We ran r2SCAN+rVV10 on LaGaBi2O6 (space group R3) and found that its volume is 15 Å^3/atom.
When TaWSi2 (space group #166) is calculated with PBE, the volume is 16 Å^3/atom.
We ran AM05 on CoPdSi4 (space group #166) (uniaxial strain ε = -1% along [0001]) and found that its volume is 14 Å^3/atom.
We ran LDA on HfVNb2N4 (space group #10) ((100)-plane biaxial strain: +0.8%) and found that its volume is 10 Å^3/atom.